First-principles data

With PBEsol+DMFT, we obtain for Rh2PtNiAl4 (space group R-3m) a largest long-lived d-shell local moment in the paramagnetic state of 0.130 Bohr magnetons, a largest instantaneous d-electron local moment of 1.100 Bohr magnetons and a ratio of the quasiparticle effective mass to the band mass of 1.171.
Calculations on Rh3CuAl4 (space group P4/mmm) with PBEsol+DMFT yield a largest long-lived d-shell local moment in the paramagnetic state of 0.037 Bohr magnetons, a largest instantaneous d-electron local moment of 1.112 Bohr magnetons and a ratio of the quasiparticle effective mass to the band mass of 1.058.
Calculations on DyMn2O6 (space group P-31m) with PBEsol+DMFT yield a largest long-lived d-shell local moment in the paramagnetic state of 2.394 Bohr magnetons and a largest instantaneous d-electron local moment of 2.773 Bohr magnetons.
Calculations on PdAuNiSn2 (space group P3m1) (-0.5% biaxial strain in the (10-10) plane) with PBEsol+DMFT yield a largest long-lived d-shell local moment in the paramagnetic state of 0.064 Bohr magnetons, a largest instantaneous d-electron local moment of 0.958 Bohr magnetons and a ratio of the quasiparticle effective mass to the band mass of 1.178.